DFT results

Ca6S5Se [C2/m], at 8 GPa
functional: r2SCAN
lowest zone-center optical phonon frequency (negative if imaginary): 139.8 cm⁻¹
mean high-frequency relative permittivity: 4.940
directionally averaged long-wavelength refractive index: 2.223

In2MnZnF6 [Fm-3m], +2% (110) biaxial strain
functional: HSE06
lowest zone-center optical phonon frequency (negative if imaginary): -28.73 cm⁻¹

Pd2NiSn [P4/mmm]
functional: PBEsol
lowest zone-center optical phonon frequency (negative if imaginary): 114.8 cm⁻¹

LaMgPtGe2 [I-4m2]
functional: PET-OMat-S (machine-learned potential)
lowest zone-center optical phonon frequency (negative if imaginary): 64.15 cm⁻¹